First-principles data

At the PBEsol level, a lithium atom occupying a silicon lattice site (Li(Si)) in Ni₂ZrSi₂ (I4/mmm, tetragonal) (1 in 10) shows a ΔE_sub of 2.59 eV. According to HSE06, a (1 1 0)-oriented K₃BP₂ surface (C2/c, monoclinic) (6.2 Å film) has an average nearest-neighbor distance of 2.435 angstrom, a z_max − z_min of the slab's atomic positions of 4.343 angstrom and a shortest interatomic contact of 1.762 angstrom. According to HSE06, a (0 0 1)-oriented ordered K₀.₅Li₀.₅CuBr₂ surface (I222, orthorhombic) (12.5 Å film) has an ionization potential of 6.35 eV. According to rVV10, a (11-20)-oriented CaGeSeO₆ surface (P312, trigonal) (4.9 Å film) has an electron affinity of 3.89 eV.